{"compound": "m-phase HfO₂ (P21/c) containing scandium at 3.12% and niobium at 3.12% of all cations", "system": "no applied stress, one SQS realization with cell contents Hf₃₀ScNbO₆₄", "method": "HSE", "one third of the trace of the static dielectric tensor at fixed strain": 17.4, "smallest principal component of the clamped static dielectric tensor": 14.5, "intermediate principal clamped static permittivity ε^S": 17.9, "largest principal static dielectric constant at fixed strain": 19.8}
{"compound": "polar orthorhombic Hf₀.₅Zr₀.₅O₂ (space group Pca2_1) with 9.38% of the cations replaced by Ga and 9.38% by V", "system": "no applied stress, one SQS realization with cell contents Hf₁₃Zr₁₃Ga₃V₃O₆₄", "method": "r2SCAN+rVV10", "one third of the trace of the static dielectric tensor at fixed strain": 32.4, "low-frequency dielectric constant along [100], the long axis, at constant strain": 30.0, "κ along b (static, fixed strain)": 31.3, "static k value along the polar c axis at fixed strain": 35.7}
{"compound": "Gd/Ta co-doped tetragonal Hf₀.₅Zr₀.₅O₂ (P42/nmc) with 3.12% Gd and 3.12% Ta on the cation sites", "system": "no applied stress, one SQS realization with cell contents Hf₁₅Zr₁₅GdTaO₆₄", "method": "HSE", "remark": "the same calculation in r2SCAN+rVV10 missed its lab check; the cell is held, and may deform if free; functionals disagree widely", "one third of the trace of the static dielectric tensor at fixed strain": 83.7, "smallest principal component of the clamped static dielectric tensor": 18.8, "intermediate principal clamped static permittivity ε^S": 105.9, "largest principal static dielectric constant at fixed strain": 126.4}
{"compound": "m-phase ZrO₂ (P21/c) containing aluminum at 9.38% and vanadium at 9.38% of all cations", "system": "no applied stress, one SQS realization with cell contents Zr₂₆Al₃V₃O₆₄", "method": "HSE", "one third of the trace of the static dielectric tensor at fixed strain": 21.0, "smallest principal component of the clamped static dielectric tensor": 16.6, "intermediate principal clamped static permittivity ε^S": 22.2, "largest principal static dielectric constant at fixed strain": 24.1}
{"compound": "Be-substituted rocksalt MgO (5 Be_Mg per 16-f.u. cell)", "system": "minimum-energy configuration among those sampled, fully optimized, P1 symmetry, a ≤ b ≤ c in pseudocubic notation, monodomain, clamped-cell response at 0 K", "method": "GGA-PBEsol", "remark": "the same calculation in r2SCAN+rVV10 missed its lab check; the rock-salt cell is probably only metastable; r2SCAN+rVV10 misses the rise in permittivity seen in real (Be,Mg)O films", "average static dielectric constant": 10.1, "static εr (E ∥ a)": 9.90, "static dielectric constant along b": 10.0, "static εr along c": 10.5}
{"compound": "tetragonal Hf₀.₅Zr₀.₅O₂:Ce (P42/nmc, Ce at 12.5% of cations)", "system": "no applied stress, one SQS realization with cell contents Hf₁₄Zr₁₄Ce₄O₆₄", "method": "DFT-LDA", "remark": "the same calculation in r2SCAN+rVV10 missed its lab check", "one third of the trace of the static dielectric tensor at fixed strain": 41.2, "smallest principal component of the clamped static dielectric tensor": 23.9, "intermediate principal clamped static permittivity ε^S": 47.6, "largest principal static dielectric constant at fixed strain": 52.0}
{"compound": "perovskite SrHfO3 with 1 Ga for Hf and 1 Ta for Hf in 8 formula units", "system": "lowest arrangement found, stress-free, space group P-1, pseudocubic axes a ≤ b ≤ c, single domain at 0 K and fixed strain", "method": "DFT-LDA", "remark": "the same calculation in r2SCAN+rVV10 missed its lab check", "average static dielectric constant": 30.6, "static εr (E ∥ a)": 30.6, "static dielectric constant along b": 28.9, "static εr along c": 32.4}
{"compound": "P21/c monoclinic phase of Hf₀.₅Zr₀.₅O₂ with Sn dopants occupying 6.25% of cation sites", "system": "no applied stress, one SQS realization with cell contents Hf₁₅Zr₁₅Sn₂O₆₄", "method": "HSE", "one third of the trace of the static dielectric tensor at fixed strain": 18.2, "smallest principal component of the clamped static dielectric tensor": 15.2, "intermediate principal clamped static permittivity ε^S": 18.7, "largest principal static dielectric constant at fixed strain": 20.6}
{"compound": "polar orthorhombic (Pca21) HfO2", "system": "(001) film at -2% biaxial strain", "method": "DFT-LDA", "remark": "not checked against measurements", "one third of the trace of the static dielectric tensor at fixed strain": 19.8, "out-of-plane static dielectric constant at fixed strain": 20.2, "ε∞ (mean)": 5.17, "low-frequency dielectric constant along [100], the long axis, at constant strain": 17.8, "κ along b (static, fixed strain)": 21.5, "static k value along the polar c axis at fixed strain": 20.2}
{"compound": "tetragonal (P42/nmc) ZrO2 with Sn on 6.25% of the cation sites", "system": "stress-free, one quasi-random Zr30Sn2O64 cell", "method": "r2SCAN+rVV10", "remark": "this method missed its lab check", "one third of the trace of the static dielectric tensor at fixed strain": 52.2, "smallest principal component of the clamped static dielectric tensor": 19.0, "intermediate principal clamped static permittivity ε^S": 68.4, "largest principal static dielectric constant at fixed strain": 69.3}
{"compound": "aluminum- and gadolinium-doped Pca2_1 ZrO₂ with the two dopants on 3.12% and 3.12% of the cation sites respectively and 1.56% of the O sites vacant for charge compensation", "system": "no applied stress, one SQS realization with cell contents Zr₃₀AlGdO₆₃", "method": "r²SCAN", "one third of the trace of the static dielectric tensor at fixed strain": 26.3, "low-frequency dielectric constant along [100], the long axis, at constant strain": 21.0, "κ along b (static, fixed strain)": 28.1, "static k value along the polar c axis at fixed strain": 29.9}
{"compound": "monoclinic (P21/c) ZrO2 with Ga on 12.5% of the cation sites and compensating vacancies on 3.12% of the O sites", "system": "clamped to the polar phase's (001) plane at 0% biaxial strain, in its own lowest orientation, one quasi-random Zr28Ga4O62 cell", "method": "r2SCAN+rVV10", "remark": "not checked against measurements", "one third of the trace of the static dielectric tensor at fixed strain": 19.8, "static εzz at fixed strain, z along the film normal, the long axis along z and the twofold axis normal to z": 16.8, "ε∞ (mean)": 4.80, "smallest principal component of the clamped static dielectric tensor": 16.6, "intermediate principal clamped static permittivity ε^S": 20.8, "largest principal static dielectric constant at fixed strain": 22.1}
{"compound": "Sr₂TiO₄ in the Ruddlesden-Popper structure with 1 substitutional Hf on the Ti sublattice per 4-formula-unit cell", "system": "stress-free, space group P4/m, the ideal Ruddlesden-Popper cell's axes a ≤ b, single domain at 0 K and fixed strain", "method": "r2SCAN+rVV10 with PBEsol's Born charges and ε∞", "remark": "this method missed its lab check", "average static dielectric constant": 61.1, "static εr (E ∥ a)": 82.5, "static dielectric constant along b": 82.5, "static εr along c": 18.3}
{"compound": "oxygen-deficient Al-doped rutile TiO₂ (2 Ti-site Al and 1 O vacancy in 16 f.u.)", "system": "lowest arrangement found, (110) film strained 50% of the way to the lattice of SnO2, space group Cm, the ideal rutile cell's axes a ≤ b, single domain at 0 K and fixed strain", "method": "r2SCAN+rVV10 with PBEsol's Born charges and ε∞", "remark": "this method missed its lab check; the rutile cell can't hold a distortion that may lower it; for one orientation of the dopants; the cell is polar, so this may be a frozen ferroelectric's response; undoped rutile TiO2 comes out much too soft", "average static dielectric constant": 118, "out-of-plane static κ": 44.0, "static εr (E ∥ a)": 115, "static dielectric constant along b": 115, "static εr along c": 126}
{"compound": "monoclinic (P21/c) Hf0.5Zr0.5O2 with Ba on 3.12% of the cation sites and compensating vacancies on 1.56% of the O sites", "system": "clamped to the polar phase's (001) plane at 0% biaxial strain, in its own lowest orientation, one quasi-random Zr16Hf15BaO63 cell", "method": "r²SCAN", "remark": "not checked against measurements", "one third of the trace of the static dielectric tensor at fixed strain": 19.4, "static εzz at fixed strain, z along the film normal, the long axis along z and the twofold axis normal to z": 16.5, "ε∞ (mean)": 4.72, "smallest principal component of the clamped static dielectric tensor": 16.0, "intermediate principal clamped static permittivity ε^S": 20.9, "largest principal static dielectric constant at fixed strain": 21.2}
{"compound": "germanium-substituted P21/c ZrO₂ (12.5% of cation sites) with the dopants filling adjacent cation planes in turn, the planes stacked along the polar phase's b axis", "system": "unstrained Zr₂₈Ge₄O₆₄ supercell", "method": "HSE", "one third of the trace of the static dielectric tensor at fixed strain": 18.6, "smallest principal component of the clamped static dielectric tensor": 16.2, "intermediate principal clamped static permittivity ε^S": 19.0, "largest principal static dielectric constant at fixed strain": 20.6}
{"compound": "anatase TiO2 with 4 Al for Ti and 4 Sb for Ti in 8 formula units", "system": "lowest arrangement found, stress-free, space group P2/c, the ideal anatase cell's axes a ≤ b, single domain at 0 K and fixed strain", "method": "r2SCAN+rVV10 with PBEsol's Born charges and ε∞", "remark": "this method missed its lab check", "average static dielectric constant": 8.85, "static εr (E ∥ a)": 9.15, "static dielectric constant along b": 9.15, "static εr along c": 8.26}
{"compound": "polar orthorhombic ZrO₂ (space group Pca2_1) with 6.25% of the cations replaced by Y and 6.25% by Ta", "system": "no applied stress, one SQS realization with cell contents Zr₂₈Y₂Ta₂O₆₄", "method": "GGA-PBEsol", "one third of the trace of the static dielectric tensor at fixed strain": 26.7, "low-frequency dielectric constant along [100], the long axis, at constant strain": 23.0, "κ along b (static, fixed strain)": 29.5, "static k value along the polar c axis at fixed strain": 27.7}
{"compound": "polar orthorhombic (Pca21) ZrO2 with Sn on 3.12% of the cation sites", "system": "stress-free, one quasi-random Zr31SnO64 cell", "method": "r²SCAN", "one third of the trace of the static dielectric tensor at fixed strain": 25.9, "low-frequency dielectric constant along [100], the long axis, at constant strain": 21.5, "κ along b (static, fixed strain)": 27.9, "static k value along the polar c axis at fixed strain": 28.2}
{"compound": "tetragonal (P42/nmc) ZrO2 with Gd on 6.25% of the cation sites and compensating vacancies on 1.56% of the O sites", "system": "clamped to the polar phase's (111) plane at -3% biaxial strain, in its own lowest orientation, one quasi-random Zr30Gd2O63 cell", "method": "r2SCAN+rVV10", "remark": "this method missed its lab check; the tetragonal cell is distorted, and is tetragonal only on average", "one third of the trace of the static dielectric tensor at fixed strain": 27.4, "static permittivity normal to the film at fixed strain, with its fourfold axis at about 55° to the film's normal": 23.3, "smallest principal component of the clamped static dielectric tensor": 18.6, "intermediate principal clamped static permittivity ε^S": 25.4, "largest principal static dielectric constant at fixed strain": 38.2}
{"compound": "P21/c monoclinic HfO₂ with 12.5% Al and 6.25% Ti cation-site substitution and 3.12% compensating O-site vacancies", "system": "no applied stress, one SQS realization with cell contents Hf₂₆Al₄Ti₂O₆₂", "method": "DFT-LDA", "one third of the trace of the static dielectric tensor at fixed strain": 17.4, "smallest principal component of the clamped static dielectric tensor": 15.1, "intermediate principal clamped static permittivity ε^S": 17.8, "largest principal static dielectric constant at fixed strain": 19.4}
{"compound": "polar orthorhombic (Pca21) HfO₂ with Cr on 6.25% of the cation sites and compensating vacancies on 1.56% of the O sites", "system": "no applied stress, one SQS realization with cell contents Hf₃₀Cr₂O₆₃", "method": "DFT-LDA", "one third of the trace of the static dielectric tensor at fixed strain": 20.8, "low-frequency dielectric constant along [100], the long axis, at constant strain": 18.7, "κ along b (static, fixed strain)": 22.7, "static k value along the polar c axis at fixed strain": 20.8}
{"compound": "gallium-doped tetragonal Hf₀.₅Zr₀.₅O₂ (space group P42/nmc) with Ga on 12.5% of its cation sites and compensating vacancies on 3.12% of its O sites", "system": "epitaxial constraint: polar phase (001), biaxial strain -2%, orientation of lowest energy for this phase, 1 SQS, Hf₁₄Zr₁₄Ga₄O₆₂", "method": "DFT-LDA", "remark": "the same calculation in r2SCAN+rVV10 missed its lab check; the tetragonal cell is distorted, and is tetragonal only on average", "one third of the trace of the static dielectric tensor at fixed strain": 26.4, "static permittivity normal to the film at fixed strain, with its fourfold axis in the film's plane": 29.0, "smallest principal component of the clamped static dielectric tensor": 23.5, "intermediate principal clamped static permittivity ε^S": 25.7, "largest principal static dielectric constant at fixed strain": 30.0}
{"compound": "P21/c monoclinic phase of Hf₀.₅Zr₀.₅O₂ with Si dopants occupying 6.25% of cation sites", "system": "epitaxial constraint: polar phase (111), biaxial strain +2%, orientation of lowest energy for this phase, 1 SQS, Hf₁₅Zr₁₅Si₂O₆₄", "method": "GGA-PBEsol", "remark": "not checked against measurements", "one third of the trace of the static dielectric tensor at fixed strain": 20.3, "clamped out-of-plane static dielectric constant, long axis tilted ~55° and 2-fold axis ~55° from the film normal, the normal lying within the obtuse angle": 21.0, "ε∞ (mean)": 5.18, "smallest principal component of the clamped static dielectric tensor": 16.7, "intermediate principal clamped static permittivity ε^S": 21.8, "largest principal static dielectric constant at fixed strain": 22.5}
{"compound": "polar orthorhombic (Pca21) HfO₂ with Pr on 12.5% of the cation sites and compensating vacancies on 3.12% of the O sites", "system": "no applied stress, one SQS realization with cell contents Hf₂₈Pr₄O₆₂", "method": "r2SCAN+rVV10", "remark": "the polar phase is strongly distorted", "one third of the trace of the static dielectric tensor at fixed strain": 24.1, "low-frequency dielectric constant along [100], the long axis, at constant strain": 20.8, "κ along b (static, fixed strain)": 25.5, "static k value along the polar c axis at fixed strain": 26.0}
{"compound": "ZrO₂:Ce in the polar orthorhombic phase at 6.25% cation substitution, the dopants filling adjacent (010) cation planes in turn", "system": "unstrained Zr₃₀Ce₂O₆₄ supercell", "method": "r²SCAN", "one third of the trace of the static dielectric tensor at fixed strain": 27.3, "low-frequency dielectric constant along [100], the long axis, at constant strain": 22.9, "κ along b (static, fixed strain)": 29.1, "static k value along the polar c axis at fixed strain": 29.9}
{"compound": "gadolinium- and germanium-doped Pca2_1 HfO₂ with the two dopants on 12.5% and 6.25% of the cation sites respectively and 3.12% of the O sites vacant for charge compensation", "system": "no applied stress, one SQS realization with cell contents Hf₂₆Gd₄Ge₂O₆₂", "method": "r2SCAN+rVV10", "one third of the trace of the static dielectric tensor at fixed strain": 22.0, "low-frequency dielectric constant along [100], the long axis, at constant strain": 19.5, "κ along b (static, fixed strain)": 23.0, "static k value along the polar c axis at fixed strain": 23.4}
{"compound": "polar orthorhombic (Pca21) HfO2 with Si on 6.25% of the cation sites", "system": "(111) film at +1% biaxial strain, one quasi-random Hf30Si2O64 cell", "method": "r²SCAN", "remark": "not checked against measurements", "one third of the trace of the static dielectric tensor at fixed strain": 26.2, "out-of-plane static dielectric constant at fixed strain": 24.8, "ε∞ (mean)": 4.59, "low-frequency dielectric constant along [100], the long axis, at constant strain": 19.1, "κ along b (static, fixed strain)": 29.0, "static k value along the polar c axis at fixed strain": 30.5}
{"compound": "SrTiO₃ in its perovskite form", "system": "(111) film at +2% biaxial strain, space group Cc, pseudocubic axes a ≤ b ≤ c, single domain at 0 K and fixed strain", "method": "r2SCAN+rVV10 with PBEsol's Born charges and ε∞", "remark": "this method missed its lab check; functionals disagree over twofold along one direction; functionals give different space groups; the cell is polar, so this may be a frozen ferroelectric's response; omits the quantum motion that keeps real SrTiO3 non-polar", "average static dielectric constant": 136, "out-of-plane static κ": 97.9, "static εr (E ∥ a)": 85.7, "static dielectric constant along b": 157, "static εr along c": 166}
{"compound": "perovskite SrTiO3 with 2 interstitial H and 1 Sr vacancy in 8 formula units", "system": "lowest arrangement found, stress-free, space group Pm, pseudocubic axes a ≤ b ≤ c, single domain at 0 K and fixed strain", "method": "r2SCAN+rVV10 with PBEsol's Born charges and ε∞", "remark": "this method missed its lab check; the cell is polar, so this may be a frozen ferroelectric's response; omits the quantum motion that keeps real SrTiO3 non-polar", "average static dielectric constant": 109, "static εr (E ∥ a)": 107, "static dielectric constant along b": 182, "static εr along c": 37.4}
{"compound": "monoclinic polymorph of HfO₂ (P21/c) with 12.5% overall cation-site Ce occupancy built up by filling adjacent cation layers in turn parallel to the bc plane of the polar phase", "system": "unstrained Hf₂₈Ce₄O₆₄ supercell", "method": "r2SCAN+rVV10", "one third of the trace of the static dielectric tensor at fixed strain": 19.1, "smallest principal component of the clamped static dielectric tensor": 15.9, "intermediate principal clamped static permittivity ε^S": 19.8, "largest principal static dielectric constant at fixed strain": 21.7}
{"compound": "m-phase Hf₀.₅Zr₀.₅O₂ (P21/c) containing lanthanum at 6.25% and tantalum at 6.25% of all cations", "system": "epitaxial constraint: polar phase (001), biaxial strain -2%, orientation of lowest energy for this phase, 1 SQS, Hf₁₄Zr₁₄La₂Ta₂O₆₄", "method": "r²SCAN", "remark": "not checked against measurements", "one third of the trace of the static dielectric tensor at fixed strain": 20.1, "static εzz at fixed strain, z along the film normal, the long axis along z and the twofold axis normal to z": 16.6, "ε∞ (mean)": 4.75, "smallest principal component of the clamped static dielectric tensor": 16.3, "intermediate principal clamped static permittivity ε^S": 21.0, "largest principal static dielectric constant at fixed strain": 23.1}